{"formula": "O at the Σ = 9 (114)[1-10] symmetric tilt grain boundary in fcc Rh", "case": "interstitial site, solute coverage 3.26 atoms/nm²", "xc": "r2SCAN + Landauer transport", "remark": "this method missed its lab check on pure metals' clean boundaries; may not be converged", "added area-specific resistance vs. the undoped boundary [fΩ m²]": 0.161, "RA product [fΩ m²]": 0.570, "electron reflection coefficient R (mean) [%]": 57.5, "G/A (Landauer) [×10¹⁵ S/m²]": 1.008}
{"formula": "reaction Hf(HBr)N* → HfN* + HBr* on Hf/N-terminated HfN(100)", "xc": "rev-vdW-DF2", "remark": "freeing the products takes more than this barrier; a reactant or product has no intact minimum; further bonds break past the saddle", "d(Hf–Br) at the transition state for the bond being cleaved [Å]": 3.34, "imaginary frequency of the transition state (magnitude, rigid slab) [1/cm]": 27, "net charge on the adsorbate at the saddle point (Bader partitioning) [e]": -0.48, "ZPE correction to the forward barrier [eV]": 0.04}